Computed values

Crystal & System & Method & Remark & Result \\
\hline
the aqueous cleavage of the Si-O bond of Si(CH2NH2)(OH)2-OSiH3 (a cluster model of a low-k film or a silane's monolayer) by F⁻ & 3 further explicit waters, etchant at 1 mol/L, associative path & ωB97M-V/C-PCM//B3LYP-D4 & this method missed its lab check; the change with temperature is unreliable & log₁₀(k_TST/s⁻¹) per bond (80 °C, [etchant] = 1 M) 7.2 \\
the aqueous cleavage of the Ge-H bond of GeH3-H by HF2⁻ & 3 further explicit waters, etchant at 1 mol/L, direct path with no adduct & r2SCAN-D4/SMD//B3LYP-D4 & this method missed its lab check; the change with temperature is unreliable; ωB97M-V's barriers for Ge and SiGe are far above those from measured etch rates & log₁₀(k_TST/s⁻¹) per bond (80 °C, [etchant] = 1 M) -5.3 \\
the aqueous cleavage of the Si-O bond of Si(CH3)(OH)2-OSiH3 (a cluster model of a low-k organosilicate) by acid hydrolysis with H3O⁺ & 3 further explicit waters, etchant at 1 mol/L, associative path & DLPNO-CCSD(T)/CBS//B3LYP-D4 plus ωB97M-V/SMD solvation & this method missed its lab check; the change with temperature is unreliable; probably too high, as the hydronium must stay beside the bond & log₁₀(k_TST/s⁻¹) per bond (80 °C, [etchant] = 1 M) -2.7; log₁₀(k_TST/s⁻¹) per bond (160 °C, [etchant] = 1 M) -1.6 \\
aqueous cleavage of the Si-O bond of Si(CH3)(OH)2-OSiH3 (a cluster model of a low-k organosilicate) by NH2OH (by its O) & explicit solvation by 3 further H2O, 1 mol dm⁻³ etchant, by an associative mechanism & r2SCAN-D4/SMD//B3LYP-D4 & this method missed its lab check; the change with temperature is unreliable & log₁₀(k_TST/s⁻¹) per bond (80 °C, [etchant] = 1 M) -1.5 \\
scission of the Si-N bond of SiF3-NHSiH3 (a Si3N4 model cluster) by HF2⁻ in aqueous solution & explicit solvation by 3 further H2O, 1 mol dm⁻³ etchant, by an associative mechanism & ωB97M-V/C-PCM//B3LYP-D4 & this method missed its lab check; the change with temperature is unreliable; ωB97M-V's Si-N barriers are far below those from measured etch rates & log₁₀(k_TST/s⁻¹) per bond (80 °C, [etchant] = 1 M) 7.0 \\
aqueous oxidation of the Si-H bond of Si(AsH2)(SiH3)(OH)-H (a cluster model of silicon with arsenic) by HO2⁻ & 1 M etchant, +3 explicit H2O, multi-step oxidation & ωB97M-V/C-PCM//B3LYP-D4 & this method missed its lab check; the change with temperature is unreliable; probably too high, as this functional overestimates saddles with a long O-O bond & log₁₀(k_TST/s⁻¹) per bond (80 °C, [etchant] = 1 M) 2.1 \\
the aqueous cleavage of the Ge-S bond of Ge(OH)3-SGeH3 (a cluster model of sulfur-passivated germanium) by OH⁻ & 3 further explicit waters, etchant at 1 mol/L, associative path & LC-ωPBE-D3(BJ)/SMD//B3LYP-D4 & this method missed its lab check; the change with temperature is unreliable & log₁₀(k_TST/s⁻¹) per bond (80 °C, [etchant] = 1 M) 5.3 \\
the aqueous cleavage of the Si-C bond of Si(OH)3-CH3 (a cluster model of a low-k organosilicate) by water & 3 further explicit waters, in pure water, associative path & PBE0-D3(BJ)/SMD//B3LYP-D4 & this method missed its lab check; the change with temperature is unreliable & base-10 logarithm of the per-bond Eyring rate (s⁻¹) in neat water at 80 °C -18.5; base-10 logarithm of the per-bond Eyring rate (s⁻¹) in neat water at 160 °C -14.5 \\
H3O⁺-assisted hydrolysis of Ge(OH)3–OGe(OH)3 (a cluster mimicking GeO2) at the Ge–O bond in water & explicit solvation by 3 further H2O, 1 mol dm⁻³ etchant, by an associative mechanism & LC-ωPBE-D3(BJ)/SMD//B3LYP-D4 & this method missed its lab check; the change with temperature is unreliable; probably too high, as the hydronium must stay beside the bond & log₁₀(k_TST/s⁻¹) per bond (80 °C, [etchant] = 1 M) 2.2; log₁₀(k_TST/s⁻¹) per bond (160 °C, [etchant] = 1 M) 2.0 \\
attack of H2O2 on the oxidized germanium nitride surface model Ge(OH)3-NHGe(OH)3 in water that cleaves Ge–N and leaves O–O intact & explicit solvation by 3 further H2O, 1 mol dm⁻³ etchant, by an associative mechanism & ωB97M-V/C-PCM//B3LYP-D4 & this method missed its lab check; the change with temperature is unreliable & log₁₀(k_TST/s⁻¹) per bond (80 °C, [etchant] = 1 M) 1.7 \\
the aqueous cleavage of the Si-Si bond of SiH2(OH)-SiH(SiH3)2 (a cluster model of silicon) by water & 3 further explicit waters, in pure water, direct path with no adduct & r2SCAN-D4/SMD//B3LYP-D4 & this method missed its lab check; the change with temperature is unreliable & base-10 logarithm of the per-bond Eyring rate (s⁻¹) in neat water at 80 °C 0.1; base-10 logarithm of the per-bond Eyring rate (s⁻¹) in neat water at 160 °C 0.9 \\
the aqueous cleavage of the Si-N bond of Si(NH2)3-N(CH3)2 (a cluster model of SiCN) by F⁻ & 3 further explicit waters, etchant at 1 mol/L, associative path & PBE0-D3(BJ)/SMD//B3LYP-D4 & this method missed its lab check; the change with temperature is unreliable; ωB97M-V's Si-N barriers are far below those from measured etch rates & log₁₀(k_TST/s⁻¹) per bond (80 °C, [etchant] = 1 M) 0.1 \\
aqueous-phase scission of the silicon–oxygen bond in SiF3-OSiH3 (a molecular model for SiO2) by the NH2O⁻ ion & explicit solvation by 3 further H2O, 1 mol dm⁻³ etchant, by an associative mechanism & PBE0-D3(BJ)/SMD//B3LYP-D4 & this method missed its lab check; the change with temperature is unreliable & log₁₀(k_TST/s⁻¹) per bond (80 °C, [etchant] = 1 M) 4.3 \\
cleavage of the Ge–O bond in GeH3-OH by aqueous HF2⁻ & explicit solvation by 3 further H2O, 1 mol dm⁻³ etchant, by an associative mechanism & PBE0-D3(BJ)/SMD//B3LYP-D4 & this method missed its lab check; the change with temperature is unreliable; rough, as its top isn't a saddle & log₁₀(k_TST/s⁻¹) per bond (80 °C, [etchant] = 1 M) 3.3 \\
HF2⁻ attack on SiHF2-H in water leading to Si–H cleavage & explicit solvation by 3 further H2O, 1 mol dm⁻³ etchant, by an associative mechanism & DLPNO-CCSD(T)/CBS//B3LYP-D4 plus ωB97M-V/SMD solvation & this method missed its lab check; the change with temperature is unreliable & log₁₀(k_TST/s⁻¹) per bond (80 °C, [etchant] = 1 M) 5.1 \\
aqueous cleavage of the Si-O bond of Si(OPO(OH)2)(OSiH3)2-OSiH3 (a cluster model of SiO2) by HF & explicit solvation by 3 further H2O, 1 mol dm⁻³ etchant, by an associative mechanism & LC-ωPBE-D3(BJ)/SMD//B3LYP-D4 & this method missed its lab check; the change with temperature is unreliable & log₁₀(k_TST/s⁻¹) per bond (80 °C, [etchant] = 1 M) 5.9 \\